Computed values

ZrTeO4 (Cmmm) by mBJ → effective mass of electrons 0.49 m₀
MgSn3O4 (P4mm) by SCAN → effective mass of electrons 0.48 m₀
Pb2TiSiO6 (P4/mmm) by mBJ (remark: doubtful) → effective mass of electrons 1.89 m₀
Au3Rb3Sb2 (R-3m), -1.5% uniaxial strain along [0001] by PBE → effective mass of electrons 0.39 m₀
Ti3ZrO8 (P2/m), -1.5% biaxial strain in the (100) plane by PBEsol (remark: doubtful) → effective mass of electrons 0.90 m₀
GaAlCu2O4 (P-3m1) by PBE → effective mass of electrons 0.53 m₀
Ni2MgO3 (P-3m1), -2% biaxial strain in the (0001) plane by PBEsol (remark: doubtful: the gap is so narrow that the bands may be inverted) → effective mass of electrons 1.04 m₀
ZrTiSr2O6 (I4/m) by PBEsol (remark: doubtful) → effective mass of electrons 0.76 m₀
WSSe (Cm), +1.6% biaxial strain in the (100) plane, other dimensions held by PBE+D3(BJ) (remark: doubtful) → effective mass of electrons 0.51 m₀
TiZrHf2O8 (Pm), -2.4% uniaxial strain along [001] by PBEsol → effective mass of electrons 2.32 m₀
Cu2CsCl3 (Cmcm), +0.8% biaxial strain in the (001) plane by PBEsol → effective mass of electrons 0.40 m₀
In5Ga3O12 (P1), +1% biaxial strain in the (001) plane by PBE → effective mass of electrons 0.14 m₀